First-principles data

Compound & Space group & System & Method & Remark & Result \\
\hline
the gas-phase dissociative ionization e⁻ + AlHCl2 → AlHCl⁺ + Cl + 2 e⁻ & - & - & ωB97M-V//ωB97X-D3(BJ) & not checked against measurements & minimum energy thermochemically required for the reaction at 0 K 12.44 eV \\
Y$_5$Si$_3$C & P6$_3$/mcm & r2SCAN structure & PBEsol + Boltzmann transport with a constant mean free path & the same calculation in r2SCAN missed its lab check; so anisotropic that a polycrystal's value can lie far from the mean & low-field ordinary Hall constant at 295 K for a field applied along the a direction (positive if hole-like) 10.2 ×10⁻¹⁰ m³/C; ordinary Hall resistivity per unit field ρ$_H$/B at 295 K for weak B along c (negative for electron-like conduction) -14.9 ×10⁻¹⁰ m³/C; ordinary Hall effect (OHE) coefficient averaged over orientations at 295 K (weak field, negative for electrons) 1.87 ×10⁻¹⁰ m³/C \\
the aqueous oxidation of the Si-Si bond of SiH2(SiH3)-SiH3 (a cluster model of silicon) by H2O2 with NH3 & - & 3 further explicit waters, etchant at 1 mol/L, its parts already together, multistep oxidation & ωB97M-V/SMD//B3LYP-D4 & this method missed its lab check & Gibbs free energy of association of the separated reactants into the reactant complex at 25 °C 28.0 kJ/mol; ΔG at 25 °C from the separated reactants to the first transition state (Si–O bond formation with hydrogen transfer) 63.2 kJ/mol; Gibbs free energy change for forming the intermediate adduct from the separated reactants at 25 °C 56.9 kJ/mol; G(TS2) − G(separated reactants) at 25 °C (TS2: Si–O formation, Si–Si and O–O cleavage) 86.0 kJ/mol; Gibbs free energy of the product complex relative to the separated reactants at 25 °C -461.4 kJ/mol \\
vacant O site in amorphous In–Ga–Zn oxide (In:Ga:Zn = 2:1:1) & - & 171-atom sample no. 8 & r2SCAN + transition-state theory & a learned potential made the glass; not checked against measurements & log₁₀(D / cm² s⁻¹) in charge state +2 at 100 °C -23.5; log₁₀(D / cm² s⁻¹) in charge state +2 at 200 °C -19.0; log₁₀(D / cm² s⁻¹) in charge state +2 at 300 °C -16.1; log₁₀(D / cm² s⁻¹) in charge state +2 at 400 °C -14.0 \\
step in which adsorbed CHCH(CH)O and adsorbed O react to give adsorbed CHCH(C)O and adsorbed OH on Ir(211) & - & - & harmonic transition-state theory on rev-vdW-DF2 & this method missed its lab check on barriers & lg(k$_f$/s⁻¹) at 200 °C, site-normalised, unit coverages -3.2; lg(k$_f$/s⁻¹) at 300 °C, site-normalised, unit coverages -0.4; lg(k$_f$/s⁻¹) at 400 °C, site-normalised, unit coverages 1.6; log10 of the backward rate constant in site⁻¹ s⁻¹ at 300 °C and unit coverages 1.2 \\
Au (fcc) Σ=3 asymmetric tilt boundary, GB planes (110)/(114), rotation axis [1$\bar{1}$0] & - & - & RPBE & not checked against measurements & work of separation 1.09 J m-2 \\
S substituting for Co at the coincidence interface of Si-terminated CoSi2(111) with bcc Ta(110) & - & one solute atom per 1.22 nm², matched at 5:8 surface cells, rotated by 24.7°, Ta strained by 0.5% and -1.5% & PBEsol & not checked against measurements; an idealized interface, with no sites tried inside the Ta; the solute relaxes over 1 Å off that site & E$_{seg}$ at the most stable segregation site, relative to a substitutional site in bulk CoSi$_2$ (negative if bound) -0.45 eV \\
zinc monoxide & - & interstitial carbon (C$_\text{i}$) diffusion, path: the lowest for long-range travel within one plane, charge +2 & r2SCAN & a rival form or path lies close; not checked against measurements & lowest principal component of the activation elastic dipole tensor, transition state minus the orientation average of the ground state (positive if the crystal expands) -7.4 eV; second-largest eigenvalue of the migration dipole tensor P$_{sad}$ − ⟨P$_{gs}$⟩, ground state averaged over its orientations, positive sign for dilation -0.8 eV; largest eigenvalue of ΔP$_{ij}$ = P$_{ij}$(saddle) − ⟨P$_{ij}$(ground state)⟩ averaged over orientations (positive for lattice expansion) 1.3 eV \\